DFT results

compound	symmetry	case	functional	atomic volume [Å³ per atom]
L10 AgPd	No. 123	superlattice, 1/1 stacking	DFT-PBE	16